La₂ScPt₃Ga₄ (space group P4̄m2) by r2SCAN meta-GGA => mean Bader charge (La) 1.59 e, mean Bader charge (Sc) 1.48 e, mean Bader charge (Pt) -1.56 e, mean Bader charge (Ga) 0.00 e
Y₂ZrAg (space group P4/mmm) by r2SCAN meta-GGA => mean Bader charge (Y) 1.22 e, mean Bader charge (Zr) -1.03 e, mean Bader charge (Ag) -1.41 e
LiO2 (space group Immm) by r2SCAN meta-GGA => mean Bader charge (Li) 0.91 e, mean Bader charge (O) -0.46 e
Ti4SiBi2 (space group I4/mcm) by r2SCAN meta-GGA => mean Bader charge (Ti) 1.04 e, mean Bader charge (Si) -1.76 e, mean Bader charge (Bi) -1.20 e
C28H34N8O8S2 (space group P-1) by r²SCAN+rVV10 => mean Bader charge (C) 0.20 e, mean Bader charge (H) 0.22 e, mean Bader charge (O) -1.35 e, mean Bader charge (N) -1.13 e, mean Bader charge (S) 3.38 e
Ti₃Zn₂ (space group I4/mmm) by r2SCAN meta-GGA => mean Bader charge (Ti) 0.77 e, mean Bader charge (Zn) -1.03 e
Mg₂Zn₂In (space group Cmmm) by r2SCAN meta-GGA => mean Bader charge (Mg) 1.52 e, mean Bader charge (Zn) -0.92 e, mean Bader charge (In) -1.21 e
NaInGe₂O₆ pyroxene by r2SCAN meta-GGA => mean Bader charge (Na) 0.88 e, mean Bader charge (In) 2.03 e, mean Bader charge (Ge) 2.45 e, mean Bader charge (O) -1.30 e
Fe₂Co₅Ge (space group Pbam) by r2SCAN meta-GGA => mean Bader charge (Fe) 0.35 e, mean Bader charge (Co) -0.12 e, mean Bader charge (Ge) -0.09 e
MgZr₂Pd₃ (space group P3̄m1) by r2SCAN meta-GGA => mean Bader charge (Mg) 1.57 e, mean Bader charge (Zr) 1.62 e, mean Bader charge (Pd) -1.60 e
MnPdCl6 (space group P-31m) by r²SCAN+U+rVV10 => mean Bader charge (Mn) 1.45 e, mean Bader charge (Pd) 1.02 e, mean Bader charge (Cl) -0.41 e
Ir5B4 (space group P63/mmc) by r2SCAN meta-GGA => mean Bader charge (Ir) -0.23 e, mean Bader charge (B) 0.29 e
HgN₃ (space group P2₁/c) by r²SCAN+rVV10 => mean Bader charge (Hg) 0.59 e, mean Bader charge (N) -0.20 e
C₂₈H₃₂N₁₆ (space group P1̄) by r²SCAN+rVV10 => mean Bader charge (C) 0.20 e, mean Bader charge (H) 0.04 e, mean Bader charge (N) -0.43 e
Hf₃NbAl₈ (space group R3m) by r2SCAN meta-GGA => mean Bader charge (Hf) 0.92 e, mean Bader charge (Nb) 0.15 e, mean Bader charge (Al) -0.37 e
Cs₆K₃AlBi₄ (space group P6₃/mmc) by r²SCAN+rVV10 => mean Bader charge (Cs) 0.65 e, mean Bader charge (K) 0.71 e, mean Bader charge (Al) 1.10 e, mean Bader charge (Bi) -1.78 e
Na3U2TaN6 (space group C2/m) by r2SCAN meta-GGA => mean Bader charge (Na) 0.85 e, mean Bader charge (U) 2.36 e, mean Bader charge (Ta) 2.55 e, mean Bader charge (N) -1.63 e
BaPdBr5 (space group C2/c) by r²SCAN+rVV10 => mean Bader charge (Ba) 1.60 e, mean Bader charge (Pd) 0.61 e, mean Bader charge (Br) -0.44 e
Zr₂TiN₂ (space group C2/m) by r2SCAN meta-GGA => mean Bader charge (Zr) 1.55 e, mean Bader charge (Ti) 0.83 e, mean Bader charge (N) -1.96 e
TiPtGa₂ (space group Cmcm) by r2SCAN meta-GGA => mean Bader charge (Ti) 1.42 e, mean Bader charge (Pt) -1.67 e, mean Bader charge (Ga) 0.13 e
Na3Hg2 (space group P42/mnm) by r2SCAN meta-GGA => mean Bader charge (Na) 0.74 e, mean Bader charge (Hg) -1.11 e
La₈Al₃Ge₉ (space group C2/m) by r2SCAN meta-GGA => mean Bader charge (La) 1.34 e, mean Bader charge (Al) 0.40 e, mean Bader charge (Ge) -1.33 e
Ca2Pt5Cu2In (space group P4/mbm) by r2SCAN meta-GGA => mean Bader charge (Ca) 1.41 e, mean Bader charge (Pt) -0.77 e, mean Bader charge (Cu) 0.12 e, mean Bader charge (In) 0.78 e
Tl₂Ni₃PtSe₆ (space group P3̄m1) by r2SCAN meta-GGA => mean Bader charge (Tl) 0.50 e, mean Bader charge (Ni) 0.35 e, mean Bader charge (Pt) 0.17 e, mean Bader charge (Se) -0.37 e